Computed values

With r2SCAN, we obtain for Co₆IrPt (P6̄m2, no. 187) a 3d-projected local density of states at the Fermi level per eV per cobalt atom of 0.79, a 5d-projected local density of states at the Fermi level per eV per iridium atom of 0.55 and a 5d-projected local density of states at the Fermi level per eV per platinum atom of 0.27. With r2SCAN, we obtain for V₂WAl (Ama2, no. 40) a 3d-projected local density of states at the Fermi level per eV per vanadium atom of 1.28, a 5d-projected local density of states at the Fermi level per eV per tungsten atom of 0.62 and a 3p-projected local density of states at the Fermi level per eV per aluminum atom of 0.20. Calculations on Sc₃Fe (Cmcm, no. 63) with r2SCAN yield a 3d-projected local density of states at the Fermi level per eV per scandium atom of 0.72 and a 3d-projected local density of states at the Fermi level per eV per iron atom of 0.27. Calculations on Sc₄BiSb₂Se (P2/m, no. 10) with r2SCAN yield a 3d-projected local density of states at the Fermi level per eV per scandium atom of 0.50, a 6s-projected local density of states at the Fermi level per eV per bismuth atom of 0.002, a 6p-projected local density of states at the Fermi level per eV per bismuth atom of 0.074, a 5s-projected local density of states at the Fermi level per eV per antimony atom of 0.002, a 5p-projected local density of states at the Fermi level per eV per antimony atom of 0.064 and a 4p-projected local density of states at the Fermi level per eV per selenium atom of 0.043.